[r2SCAN+rVV10] HfSeS (C2/m): effective hole mass parallel to b = 0.16 m_0, m_h at 4° to the (001) plane normal = 0.47 m_0, hole band mass in a direction inclined at 4° to [100] = 2.8 m_0
[r2SCAN+U] Co3(C2O4)(SeO3)2 (#12): hole effective mass at 5° from the normal to the bc plane = 4.4 m_0, effective hole mass parallel to b = 7.5 m_0, m_h at 5° to [001] = 13 m_0
[r2SCAN+rVV10] PbInBr3 (#11): effective hole mass parallel to b = 0.89 m_0, hole band mass in a direction inclined at 3° to [100] = 1.1 m_0, m_h at 3° to the (001) plane normal = 3.1 m_0
[r2SCAN] alpha-aluminum trifluoride: m* of holes parallel to the (001) plane = 6.6 m_0, hole effective mass along c = 4.1 m_0
[r2SCAN+U+rVV10] KLiVCl6 (#5): hole effective mass at 7° from the normal to the bc plane = 2.7 m_0, m_h at 7° to [001] = 6.6 m_0
[r2SCAN] Cu4TiSe4 (#121): m* of holes parallel to the (001) plane = 1.5 m_0, hole effective mass along c = 3.0 m_0
[r2SCAN] MgTi2O2(PO4)2 (#14): hole band mass in a direction inclined at 5° to [100] = 2.0 m_0, m_h at 5° to the (001) plane normal = 5.7 m_0, effective hole mass parallel to b = 5.9 m_0
[r2SCAN] Ba2CuF7 (#15): hole effective mass at 13° from the normal to the bc plane = 15 m_0, effective hole mass parallel to b = 23 m_0, m_h at 13° to [001] = 43 m_0
[r2SCAN+rVV10] CsYP2Se4S3 (#5): effective mass of holes in the [101] direction = 1.0 m_0, effective hole mass parallel to b = 2.3 m_0, hole effective mass along a direction 17° from [10−1] = 6.8 m_0
[r2SCAN+rVV10] CuInI4 (#82): m* of holes parallel to the (001) plane = 1.9 m_0, hole effective mass along c = 1.8 m_0
[r2SCAN+rVV10] potassium tetrabromogallate (#161): m* of holes parallel to the (001) plane = 13 m_0, hole effective mass along c = 9.0 m_0
[r2SCAN+rVV10] KScGeSe3 (#11): effective hole mass parallel to b = 0.56 m_0, effective mass of holes in the [101] direction = 0.89 m_0, hole effective mass along a direction 14° from [10−1] = 16 m_0